First-principles data

Crystal  Symmetry  Case  Method  Defect formation energy [eV]
Si4GeSn3  P3m1, no. 156  neutral Ge antisite on the Si site (site 3 of 4), 32-atom supercell, referenced to the pure elements  SevenNet-l3i5 (machine-learned potential)  -0.18